Simulation summary

Q: What does HSE06 on r2SCAN geometries give for an O atom (neighbours Ga at 1.88 Å (which has 4 O), Zn at 1.92 Å (4 O), Ga at 1.94 Å (4 O), Ga at 2.34 Å (5 O); 2.44 Å from the defect) at an O vacancy holding two H (charge +1; as two H on metals; the missing O was bonded to 2 In and 2 Zn; nearest metals In at 2.0 Å, In at 2.2 Å, Zn at 2.2 Å, Zn at 2.3 Å and Ga at 3.4 Å) in a-InGaZnO₄ at a low density of 5.24 g/cm³ (remark: a learned potential made the glass; this form is never the stable one in HSE06)?
A: The net s spin on the atom (in its PAW sphere) is 0.003 electrons and the net p spin on the atom (in its PAW sphere) is 0.088 electrons.